monoclinic ZrO2 [P2_1/c], platinum on the zirconium site, charge -3, spin 1/2, about C1 symmetry, nucleus: O with 2 Zr at 1.97 to 2.06 Å and 1 Pt at 2.21 Å, 2.21 Å from the atom with the most spin by HSE06 (remark: this charge is never the stable one) → ¹⁷O isotropic hyperfine coupling constant -91.2 MHz, ¹⁷O anisotropic hfi parameter (A∥ − a)/2 -10.4 MHz, eQV_zz/h at the ¹⁷O nucleus -2.11 MHz, η_EFG 0.06, atomic spin population (Voronoi partitioning) 0.081 electrons, atomic s spin population ρs (PAW sphere) 0.010 electrons
ordered Hf0.5Zr0.5O2 [Pc], aluminum on the hafnium site neighboring gallium on the hafnium site, polar orthorhombic phase, Hf and Zr in alternate (001) planes, charge -1, spin 1/2, about C1 symmetry, nucleus: O with 1 Al at 2.04 Å, 1 Hf at 2.05 Å, 1 Zr at 2.18 Å and 1 O at 2.23 Å, 2.23 Å from the atom with the most spin by HSE06 (remark: this charge is never the stable one) → ¹⁷O isotropic hyperfine coupling constant -66.3 MHz, ¹⁷O anisotropic hfi parameter (A∥ − a)/2 -40.6 MHz, eQV_zz/h at the ¹⁷O nucleus -2.79 MHz, η_EFG 0.43, atomic spin population (Voronoi partitioning) 0.243 electrons, atomic s spin population ρs (PAW sphere) 0.010 electrons
sapphire (Al2O3), carbon on the oxygen site neighboring germanium on the aluminum site, charge +1, spin 1, about C1 symmetry, nucleus: O with 4 Al at 1.86 to 2.00 Å, 2.68 Å from the atom with the most spin by r2SCAN on HSE06 geometries (remark: in a test radical the isotropic part was over 25% off the all-electron value) → ¹⁷O isotropic hyperfine coupling constant -13.2 MHz, ¹⁷O anisotropic hfi parameter (A∥ − a)/2 -4.03 MHz
baddeleyite-type HfO2, mercury on the hafnium site, charge -3, spin 1/2, about C1 symmetry, nucleus: O with 2 Hf at 1.93 to 2.02 Å and 1 Hg at 2.31 Å, 2.31 Å from the atom with the most spin by r2SCAN on HSE06 geometries (remark: this charge is never the stable one; in a test radical the isotropic part was over 25% off the all-electron value) → ¹⁷O isotropic hyperfine coupling constant -75.3 MHz, ¹⁷O anisotropic hfi parameter (A∥ − a)/2 -6.40 MHz
C-type Y2O3, hafnium on the yttrium site neighboring a vacant oxygen site, charge 0, spin 1/2, on the Y site with 6 O at a mean 2.28 Å, about C1 symmetry, nucleus: O with 4 Y at 2.23 to 2.29 Å, 4.51 Å from the atom with the most spin by DD-PBE0 on HSE06 geometries → ¹⁷O isotropic hyperfine coupling constant -8.65 MHz, ¹⁷O anisotropic hfi parameter (A∥ − a)/2 -1.63 MHz, eQV_zz/h at the ¹⁷O nucleus 0.56 MHz, atomic spin population (Voronoi partitioning) 0.037 electrons
α-quartz SiO2 [P3_221], osmium on the silicon site, charge -1, spin 3/2, about C2 symmetry, nucleus: O with 2 Si at 1.61 to 1.63 Å, 3.47 Å from the atom with the most spin, mean of 2 alike by DD-PBE0 on HSE06 geometries → ¹⁷O isotropic hyperfine coupling constant 0.70 MHz, ¹⁷O anisotropic hfi parameter (A∥ − a)/2 -0.20 MHz, eQV_zz/h at the ¹⁷O nucleus -5.89 MHz, atomic spin population (Voronoi partitioning) -0.001 electrons
HfSiO4 [I41/amd], La on Hf's site, charge 0, spin 1/2, about C1 symmetry, nucleus: O with 1 Si at 1.65 Å and 1 Hf at 2.09 Å, with the most spin by HSE06 (remark: the defect's images may have set the spin's place) → ¹⁷O isotropic hyperfine coupling constant -56.5 MHz, ¹⁷O anisotropic hfi parameter (A∥ − a)/2 -91.4 MHz, eQV_zz/h at the ¹⁷O nucleus -9.21 MHz, η_EFG 0.79, atomic spin population (Voronoi partitioning) 0.557 electrons, atomic s spin population ρs (PAW sphere) 0.011 electrons